At the r2SCAN level, Ca2Zn5Sn (space group #63) shows a Zn–Zn nearest-neighbor distance of 2.52 Å, a Zn–Sn nearest-neighbor distance of 2.67 Å and a Ca–Zn nearest-neighbor distance of 3.08 Å.

According to r2SCAN, YRuIr2B (space group #123) has an Ir–B nearest-neighbor distance of 2.08 Å, a Ru–B nearest-neighbor distance of 2.12 Å and an Y–Ru nearest-neighbor distance of 2.94 Å.

According to r2SCAN, Zr6Cu5Zn (space group #71) has a Zr–Cu nearest-neighbor distance of 2.79 Å and a Zr–Zn nearest-neighbor distance of 2.85 Å.

According to r²SCAN+rVV10, NaTlPu2Cl8 (space group #10) has a Pu–Cl nearest-neighbor distance of 2.66 Å, a Na–Cl nearest-neighbor distance of 2.75 Å and a Tl–Cl nearest-neighbor distance of 3.07 Å.

At the r2SCAN level, Sr5Mg2 (space group C2/c) shows a Sr–Mg nearest-neighbor distance of 3.56 Å.

According to r²SCAN+U, KCu3P3O8F6 (space group C2/c) has a P–O nearest-neighbor distance of 1.48 Å, a P–F nearest-neighbor distance of 1.56 Å, a Cu–F nearest-neighbor distance of 1.87 Å, a Cu–O nearest-neighbor distance of 1.93 Å and a K–O nearest-neighbor distance of 2.69 Å.

At the r2SCAN level, Hf3Ti2Sb3 (space group P63/mcm) shows a Ti–Ti nearest-neighbor distance of 2.76 Å and a Hf–Sb nearest-neighbor distance of 2.85 Å.

According to r2SCAN, KBeInF6 (space group #11) has a Be–F nearest-neighbor distance of 1.53 Å, an In–F nearest-neighbor distance of 2.13 Å and a K–F nearest-neighbor distance of 2.72 Å.

At the r2SCAN level, HfAgZn (space group P-6m2) shows an Ag–Zn nearest-neighbor distance of 2.63 Å and a Hf–Hf nearest-neighbor distance of 2.91 Å.

According to r2SCAN, ZrCuZnSn (space group #47) has a Cu–Sn nearest-neighbor distance of 2.91 Å and a Zr–Zn nearest-neighbor distance of 2.91 Å.

According to r2SCAN, LaIr3Sn2 (space group #191) has an Ir–Sn nearest-neighbor distance of 2.66 Å and a La–Sn nearest-neighbor distance of 3.37 Å.

According to r²SCAN+rVV10, C11H19NO (space group #2) has a H–N nearest-neighbor distance of 1.02 Å, a C–H nearest-neighbor distance of 1.08 Å, a C–O nearest-neighbor distance of 1.25 Å, a C–N nearest-neighbor distance of 1.33 Å and a C–C nearest-neighbor distance of 1.39 Å.

According to r2SCAN, Ti4CoAg (space group #123) has a Ti–Co nearest-neighbor distance of 2.58 Å, a Ti–Ti nearest-neighbor distance of 2.80 Å and a Ti–Ag nearest-neighbor distance of 2.91 Å.

According to r²SCAN+rVV10, C12H8Cl2N2O5 (space group #9) has a H–O nearest-neighbor distance of 0.99 Å, a H–N nearest-neighbor distance of 1.01 Å, a C–H nearest-neighbor distance of 1.08 Å, a C–O nearest-neighbor distance of 1.23 Å, a C–C nearest-neighbor distance of 1.36 Å and a C–Cl nearest-neighbor distance of 1.72 Å.

At the r2SCAN level, SrIn (space group Pmma) shows a Sr–In nearest-neighbor distance of 3.44 Å.

According to r2SCAN, Rb2TlErF6 (space group #14) has an Er–F nearest-neighbor distance of 2.15 Å, a Tl–F nearest-neighbor distance of 2.70 Å and a Rb–F nearest-neighbor distance of 2.79 Å.

At the r2SCAN level, Na6MoN4 (space group #186) shows a Mo–N nearest-neighbor distance of 1.87 Å and a Na–N nearest-neighbor distance of 2.45 Å.

According to r2SCAN, Ni3PtGe4 (space group #6) has a Ni–Ge nearest-neighbor distance of 2.30 Å and a Pt–Ge nearest-neighbor distance of 2.43 Å.

At the r2SCAN level, CsRb2VO4 (space group #31) shows a V–O nearest-neighbor distance of 1.72 Å, a Rb–O nearest-neighbor distance of 2.71 Å and a Cs–O nearest-neighbor distance of 3.03 Å.

At the r2SCAN level, SrYNi10 (space group #47) shows a Ni–Ni nearest-neighbor distance of 2.38 Å, an Y–Ni nearest-neighbor distance of 2.78 Å and a Sr–Ni nearest-neighbor distance of 2.88 Å.

According to r2SCAN, Sr2ErGaS5 (space group #36) has a Ga–S nearest-neighbor distance of 2.21 Å, an Er–S nearest-neighbor distance of 2.60 Å and a Sr–S nearest-neighbor distance of 2.98 Å.

According to r2SCAN, TiTa2B2 (space group #127) has a B–B nearest-neighbor distance of 1.86 Å, a Ta–B nearest-neighbor distance of 2.43 Å and a Ti–B nearest-neighbor distance of 2.49 Å.

According to r²SCAN+rVV10, bismuth-IV has a Bi–Bi nearest-neighbor distance of 3.24 Å.

According to r2SCAN, Na9GdGe4S12 (space group #5) has a Ge–S nearest-neighbor distance of 2.19 Å, a Na–S nearest-neighbor distance of 2.78 Å and a Gd–S nearest-neighbor distance of 2.79 Å.